1. α-cristobalite SiO2(101) with 4.9 single silanols per nm², band of the torsion of OH bonded to Hf (one mode per cell) at the reacting site after the step Hf-O-H* + AlMe3 → Hf-O-AlMe2* + CH4 (earlier: HfCl4 binds at O-H and loses Cl as HCl, then H2O replaces the grafted group's Cl with OH, releasing HCl (three times)), 1.6 nm² cell: r2SCAN+rVV10 (remark: not checked against measurements; the product may have lower forms; less sure, as it couples to atoms that were held) IR intensity per cell with the field normal to the surface 23 km/mol